{"formula": "Y4SnPTe2", "sg": "Imma", "xc": "r2SCAN+rVV10", "formation enthalpy [eV/atom]": -1.48}
{"formula": "Hf2PtS6", "sg": "R-3", "case": "on the lattice of Hf2PtSe6", "xc": "SCAN", "theoretical band-gap energy [eV]": 1.69}
{"formula": "triclinic Rb₂TeSeS₄", "sg": "P1, no. 1", "case": "+2.4% uniaxial strain along [001], other dimensions held", "xc": "HSE03+SOC", "theoretical Eg^dir [eV]": 1.739, "directionally averaged hole effective mass (harmonic mean) [mₑ]": 1.172}
{"formula": "orthorhombic RbAsS₃", "sg": "Immm, no. 71", "xc": "PET-MAD-S 1.6 (machine-learned potential)", "volume per atom [Å³/atom]": 29.3}